LDA predicts that GaAl6Sb7 (I-4m2) has a hole conductivity effective mass (directional harmonic mean) of 0.190 m_e.